DFT results

formula	space group	functional	result	observed
GaS	R3m	HSE06+D3	formation energy per atom -0.77 eV/atom	GaS (P63/mmc): formation enthalpy = -50 kcal/mol (298 K)
cubic ZrV2O7	Pa-3, cubic	DFT-r2SCAN	magnetic moment per atom 0.00 μB/atom	-
Sc2TeO6	P321	DFT-r2SCAN	calculated Eg 3.74 eV	-
Ac2MgNi2	P4/mbm	DFT-r2SCAN	magnetic moment per atom 0.00 μB/atom	-